When GeSi2 (Imma) (+1% uniaxial strain along [010]) is calculated with PBEsol, the calculated min. direct gap is 0.804 eV.
We ran DD-r2SCANH on Al2GaBP4 (P3m1) (+1.5% biaxial strain in the (0001) plane, other dimensions held) and found that its calculated min. direct gap is 1.463 eV.
We ran TASK on SnAl2ZnP4 (I-42m) and found that its calculated min. direct gap is 2.450 eV.
When SiSn (Imm2) (-1.5% uniaxial strain along [001]) is calculated with Hartree-Fock, the calculated min. direct gap is 5.262 eV.
We ran PBEsol on aluminum orthoarsenate (I-4) and found that its calculated min. direct gap is 4.395 eV.
When GeSi7 (Cmm2) is calculated with MVS, the calculated min. direct gap is 0.746 eV.
We ran HSE06 on beryllium monoxide (I4/m) and found that its calculated min. direct gap is 8.352 eV. When BeO (P63mc) is measured, the band gap is 10.4 eV.
We ran PBEsol+D3(BJ) on LuNaO2 (P6_3/mmc) (+2% uniaxial strain along [1-100]) and found that its calculated min. direct gap is 3.258 eV.
When Al2Ga2As3P (Fmm2) is calculated with HLE16, the calculated min. direct gap is 1.714 eV.
When 1T-HfS2 (P-3m1) (-4.5% uniaxial strain along [11-20]) is calculated with QSGW, the calculated min. direct gap is 2.797 eV.
When SnSi5C6 (P31m) is calculated with r2SCAN, the calculated min. direct gap is 2.803 eV.
We ran r2SCAN+rVV10 on CsRbSF6 (P3m1) and found that its calculated min. direct gap is 4.729 eV.
When chalcopyrite zinc tin diarsenide (-2.4% uniaxial strain along [001], other dimensions held) is calculated with M08-SO, the calculated min. direct gap is 2.015 eV. Measurements on unstrained ZnSnAs2 (chalcopyrite, I-42d) find a band gap of 0.73 eV (at Γ).
We ran HSE06 on Al3Ga2P3N2 (R3m) and found that its calculated min. direct gap is 0.253 eV.
We ran r2SCAN0 on In4CaSrO8 (F-43m) and found that its calculated min. direct gap is 4.454 eV.
When AlIn4P4Sb (Imm2) (-0.75% uniaxial strain along [010]) is calculated with LDA, the calculated min. direct gap is 0.235 eV.
We ran GW (G0W0 from HSE06) on GaCdInF6 (P312) (+3.6% biaxial strain in the (0001) plane, other dimensions held) and found that its calculated min. direct gap is 6.489 eV.
When orthorhombic zinc germanium dinitride (Pna2_1) (+2.25% biaxial strain in the (001) plane, other dimensions held) is calculated with r2SCAN, the calculated min. direct gap is 2.061 eV. In experiments on unstrained ZnGeN2 (orthorhombic, Pna21), the band gap is 3.3 eV.
We ran rVV10 on ZrTeSe2S2 (P-1) and found that its calculated min. direct gap is 0.609 eV.
We ran HSE06 on manganese(II) metasilicate (R-3) (-0.8% biaxial strain in the (0001) plane) and found that its calculated min. direct gap is 5.507 eV, its largest atomic spin magnetic moment is 4.308 μB, its E_strain is 1.912 meV atom⁻¹ and its ⟨σ∥⟩ (tension positive) is -4.080 GPa.
We ran r2SCAN on VLiZnO4 (Cmcm) (at 5 GPa) and found that its calculated min. direct gap is 3.357 eV.
We ran HSE06 on InAl4P3Bi2 (R3m) (on the lattice of InAl4P3Sb2) and found that its calculated min. direct gap is 0.521 eV.
We ran r2SCANh on Zr3S5Se (R3) and found that its calculated min. direct gap is 2.137 eV.
We ran MS0 on Pb2ScLiO6 (R3) (+1.6% uniaxial strain along [11-20]) and found that its calculated min. direct gap is 1.394 eV.